DFT results

compound	space group	functional	remark	highest zone-center phonon [cm⁻¹]
zinc silicon nitride	R3m	DFT-PBEsol	without LO-TO splitting	999
ordered W0.5Mo0.5O3	P4mm	DFT-PBEsol	without LO-TO splitting	1009
magnesium scandium sulfide	Fd-3m	DFT-PBEsol	without LO-TO splitting	364
TlInAsI	Fmmm	DFT (LDA)	without LO-TO splitting	211